First-principles data

PBE run on rock-salt HfN (Fm-3m), (001) surface, 11.3 Å film finished: work function = 2.29 eV [experiment: HfN (Fm-3m): work function 3.7 eV]
r2SCAN+rVV10 run on NiSb2 (001) surface (No. 58), 11.7 Å slab finished: work function = 4.76 eV
PBEsol run on B2 FeTi (110) surface, 6.2 Å slab (remark: doubtful) finished: work function = 4.60 eV
optB88-vdW run on SrCu2Sb2 (P4/nmm), (100) surface, 9.0 Å film finished: work function = 4.19 eV
PBEsol run on CSi3 (11-20) surface (No. 160), 8.5 Å slab finished: work function = 4.69 eV
PBEsol run on CoGeNiSi (010) surface (No. 11), 8.1 Å slab finished: work function = 4.65 eV
PBEsol run on C49 Si2Ti (001) surface (No. 63), 7.2 Å slab finished: work function = 4.50 eV [experiment: Si2Ti (Fddd): work function 3.95 eV]
PBE+D3(BJ) run on rock-salt AsIn (001) surface (No. 225), 17.3 Å slab finished: work function = 4.55 eV [experiment: AsIn (F-43m): work function 4.55 eV (300 K, photoelectric emission)]
r2SCAN run on ordered Ta0.25Nb0.75N (100) surface (No. 44), 4.4 Å slab finished: work function = 4.08 eV
PBE run on Na2Au (I4/mcm), (100) surface, 7.4 Å film finished: work function = 2.53 eV
LDA run on CoAl7 (P2/m), (110) surface, 12.1 Å film finished: work function = 4.13 eV
PBEsol run on orthorhombic PdS2 (010) surface (No. 61), 11.2 Å slab (remark: doubtful) finished: work function = 4.80 eV